DFT results

At the TASK level, an O vacancy near the interface of amorphous Al2O3 on bixbyite In2O3(001) (0.0 Å into the bixbyite In2O3 from interface 1, at a site bonded to 1 Al + 2 In) (remark: one site in one model; not converged with the cell's size; the same calculation in HSE06 missed its lab check) shows a thermodynamic charge transition level ε(+2/0) above the valence-band maximum of bixbyite In2O3 of 1.67 eV.
At the rev-vdW-DF2 level, the CH3CH(CH3)NC(CH3)(O)NCH(CH3)CH3* + O* → CH3CH(CH3)NC(CH3)(O)NC(CH3)CH3* + OH* step on the (0001) surface of Co shows a C–H distance in the transition state, breaking bond of 1.51 Å, a H-O bond length in the transition state (forming bond) of 1.25 Å, an imaginary frequency of the transition state (magnitude, rigid slab) of 1508 1/cm, a net Bader charge on the adsorbate in the activated complex of -2.14 e and a ΔE_ZPE‡ for the forward reaction of -0.19 eV.
At the r²SCAN+rVV10//rev-vdW-DF2 level, the decomposition of Mo(CO)2* to Mo(CO)* + CO* on the Si-terminated (10-11) facet of hexagonal-phase MoSi2 (remark: this method puts whole depositions too far uphill; the surface itself rearranges) shows a reaction energy E_rxn, non-interacting separate adsorbates of 0.56 eV.
At the rev-vdW-DF2 level, an R-type WSe2 homobilayer switching from AbA BcB to AbA CaC stacking by interlayer sliding (compressive normal stress of 8 GPa across the layers, letters run bottom to top, capital letters denote anions) (remark: the same calculation in r2SCAN+rVV10 missed its lab check; sensitive to the choice of valence shells) shows a Frenkel–Kontorova soliton width for a shear wall of 2.04 nm.